Computed values

Task: estimate the r²SCAN+rVV10 result for the MgBr<sub>2</sub>(01-13) surface (P-3m1, trigonal) (terminated by Br over Mg).
Answer: tensile surface stress averaged over directions 0.2 N/m

Task: estimate the HSE06 result for a zinc monovacancy (V<sub>Zn</sub>) in spinel ZnIn<sub>2</sub>S<sub>4</sub> (remark: further charges may be stable).
Answer: transition level above valence band (+4/+2) 0.96 eV, transition level below conduction band (+4/+2) 1.41 eV, transition level above valence band (+2/-2) 0.96 eV and transition level below conduction band (+2/-2) 1.40 eV

Task: estimate the HSE06 result for the CsSO<sub>3</sub>F(100) surface (P2<sub>1</sub>/c, monoclinic) (terminated by O over O and CsS, from the bulk band edges).
Answer: ionization potential 8.27 eV

Q: What does r2SCAN give for a neutral scandium monovacancy (V<sub>Sc</sub>) in ScGaO<sub>3</sub> (C2/c, monoclinic) (4e (0, 0.1, 0.25), Sc-rich environment)?
A: The formation energy is 13.18 eV.

Task: estimate the r²SCAN+rVV10 with HSE06 band edges result for a substitutional tin impurity at the arsenic site (Sn<sub>As</sub>) in orthorhombic SiAs<sub>2</sub> (4h position, fractional coordinates 0.1, 0.61, 0.5).
Answer: zero phonon line (electron capture at charge 0) 0.96 eV, relaxation energy (electron capture at charge 0) 0.18 eV, mean phonon energy (electron capture at charge 0) 19 meV, lower bound on the Huang Rhys factor (electron capture at charge 0) 9.2, classical barrier to nonradiative capture (electron capture at charge 0) 0.87 eV and emission peak if radiative (electron capture at charge 0) 0.79 eV

Q: What does r²SCAN with HSE06 band edges give for C on P's site in Ba3(BO3)P (P63/mmc)?
A: The unpaired electrons (charge +2) is 3, the unpaired electrons (charge +1) is 2, the unpaired electrons (charge 0) is 1 and the unpaired electrons (charge -1) is 0.00.

Task: estimate the r2SCAN result for the B19 NbPt(100) surface (terminated by NbPt over NbPt).
Answer: work function 4.67 eV

Task: estimate the r2SCAN result for dilute-limit Pt incorporation in L12 TiAl<sub>3</sub> (remark: it replaces Al).
Answer: heat of solution at saturation -0.30 eV and change of volume -2.7 Å³ per solute atom

Q: What does r²SCAN+rVV10 give for a statistically disordered mixed crystal of CdGe<sub>0.875</sub>Si<sub>0.125</sub>As<sub>2</sub> (I-42d, tetragonal)?
A: The volume is 24.8 Å³/atom.

Task: estimate the r²SCAN+rVV10 result for the Cd<sub>3</sub>BeTe<sub>4</sub>(100) surface (P-43m, cubic) (terminated by a half-occupied layer of Cd over 2 Te).
Answer: outer atoms move out from slab middle (Cd) -1.40 Å

Q: What does r2SCAN give for the (10-10) surface of Ca2Zn6Ga (P-3m1) (ending in Zn over Ca)?
A: The surface energy is 0.75 J/m2.

Task: estimate the r²SCAN+rVV10 result for cubic antiperovskite La<sub>3</sub>AlN.
Answer: formation energy -0.91 eV/atom

Task: estimate the r²SCAN with HSE06 band edges result for O vacancy in BaZn2O3 (Immm) (site 4j at 0.5 0 0.21) (remark: further charges may be stable).
Answer: emission width at 300 K (hole capture at charge 0) 0.61 eV

Task: estimate the r2SCAN result for a vacancy–vacancy defect pair (V<sub>N</sub>–V<sub>B</sub>) in h-BN (P6<sub>3</sub>/mmc, hexagonal).
Answer: transition level above valence band (0/-1) 1.42 eV

Q: What does r2SCAN give for the PtP<sub>2</sub>O<sub>7</sub>(001) surface (P2<sub>1</sub>/c, monoclinic) (terminated by a half-occupied layer of O over O, P, PO<sub>2</sub>, a half-occupied layer of O and O)?
A: The filled surface states above valence top is 0.70 eV, the empty surface states below conduction bottom is 0.84 eV and the tensile surface stress averaged over directions is 0.2 N/m.

Task: estimate the r2SCAN result for the SrAuAl<sub>4</sub>Ge<sub>2</sub>(10-14) surface (R-3m, rhombohedral) (terminated by Al over Al and Ge).
Answer: surface energy 0.83 J/m2